Computed values

MnTa₂ (No. 139) by r2SCAN meta-GGA -> elastic Debye temperature 364.8 K
Zr₄SiN₅ (No. 166), external pressure of 2 GPa by r2SCAN meta-GGA -> density of states within about 0.2 eV of the Fermi level 0.337 states/eV per atom
Hg₄Mg₃Se₇ (No. 160) by HLE16 -> mean electron effective mass 0.12 m_e
Ge₂Ga₂Se₅ (No. 164) by TM (remark: doubtful: it includes the strain energy of another functional's geometry) -> formation energy -0.35 eV/atom
PbCoMg (No. 129) by HSE06 hybrid DFT -> lowest optical phonon at the zone centre (negative if imaginary) 74.54 cm⁻¹
Ag₂CaS₂ (No. 164) by DFT (PBEsol) -> hole mass (harmonic mean over directions) 0.357 m_e, shear modulus (Hill average) 30.24 GPa, Young's modulus (Hill average) 79.41 GPa, elastic constant C11 113.9 GPa, elastic constant C12 54.87 GPa
SnVTiTaS₈ (No. 10) by HSE06+D3(BJ) -> net magnetic moment 0.17 μB/atom
ordered W₀.₅Mo₀.₅Se₂ (No. 38) by Hartree-Fock (remark: doubtful: it includes the strain energy of another functional's geometry) -> energy relative to the P-6m2 order with 0% unlike pairs -3.543 meV/atom